Computed values

Task: estimate the HSE06+SOC result for the junction between ZnO and MgxZn1−xO (x = 0.25) grown on Cd0.0625Zn0.9375O(0001).
Answer: conduction band discontinuity ΔEc (positive if higher in the second layer) 0.338 eV, calculated band gap Eg of the first layer 2.48 eV and calculated band gap Eg of the second layer 3.04 eV

Q: What does a dielectric-dependent hybrid+SOC give for SrTiO3/KTaO3 on SrTiO3(001) (remark: this method failed a lab check: barrier for electrons)?
A: The conduction band discontinuity ΔEc (positive if higher in the second layer) is -0.121 eV.